[GGA-PBEsol] B2 CdSr: B_0 = 29 GPa
[GGA-PBEsol] HfNSTi (R3m, no. 160): B_0 = 198 GPa
[GGA-PBEsol] KLiBe2P2 (P-3m1): B_0 = 50 GPa
[HSE03+SOC] InTi₂W (P4/mmm, no. 123): B_0 = 147 GPa
[PET-OMat-S (machine-learned potential)] TiNbPtAl5 (Pmm2): B_0 = 125 GPa
[GGA-PBEsol] MoNbO₄ (P-42₁m, no. 113): B_0 = 265 GPa
[GGA-PBEsol] Li4HfPtO6 (C2): B_0 = 99 GPa
[PET-OMAD-S (machine-learned potential)] Ir₂PtTi₃ (P4/mmm, no. 123): B_0 = 215 GPa
[GGA-PBEsol] K3Ag2AuCl6 (C2/m): B_0 = 10 GPa
[PET-MAD-S 1.6 (machine-learned potential)] ordered WGe₀.₂Si₀.₈ (P4/mmm, no. 123): B_0 = 233 GPa
[rVV10] WReS3Te (P3m1): B_0 = 53 GPa
[PET-OMat-S (machine-learned potential)] CdLi₂MgN₂ (R3m, no. 160): B_0 = 93 GPa
[GGA-PBEsol] CCu₂Ti₂ (R-3m, no. 166): B_0 = 145 GPa
[PET-OMat-S (machine-learned potential)] Cd6S5Te (Cm): B_0 = 49 GPa
[MACE-MPA-0 (machine-learned potential)] BeMg3O4 (I-42m): B_0 = 132 GPa
[PET-OMAD-S+D3(BJ) (machine-learned potential)] Cu₂PS₈Sb (C2, no. 5): B_0 = 23 GPa
[GGA-PBEsol] C₂HfN₂Zr₃ (Pmmm, no. 47): B_0 = 258 GPa
[MACE-MPA-0 (machine-learned potential)] Ag₅Mg (F-43m, no. 216): B_0 = 69 GPa
[GGA-PBEsol] CdMgP₄Si₂ (I-4, no. 82): B_0 = 79 GPa
[GGA-PBEsol] AgF₆PtRb (P312, no. 149): B_0 = 22 GPa
[GGA-PBEsol] Al5P2AsBi2 (I-4m2): B_0 = 63 GPa
[PET-OMAD-S (machine-learned potential)] Cs₂GeHgSe₄ (I-42m, no. 121): B_0 = 20 GPa
[SOGGA] LiTiPdGa (F-43m): B_0 = 133 GPa
[r2SCAN+rVV10] S₄Se₆Ti₂Zr₃ (P3m1, no. 156): B_0 = 37 GPa
[GGA-PBEsol] ordered MnIn₀.₅Ga₀.₅ (P4/mmm, no. 123): B_0 = 127 GPa
[HSE06] As₂BiSc₆Se₃ (C2/m, no. 12): B_0 = 86 GPa
[GGA-PBEsol] CsP₂RbSr₂ (P4mm, no. 99): B_0 = 21 GPa
[PET-OMAD-S (machine-learned potential)] N₂NbY (R-3m, no. 166): B_0 = 229 GPa
[HSE06] OSc₆ (P-31m, no. 162): B_0 = 72 GPa
[GGA-PBEsol] In₂N₄ScY (P-42m, no. 111): B_0 = 132 GPa
[GGA-PBEsol] BaRhZn2 (R-3m): B_0 = 61 GPa
[PET-OMat-S (machine-learned potential)] Al₄AsB₂N₄P (Cm, no. 8): B_0 = 164 GPa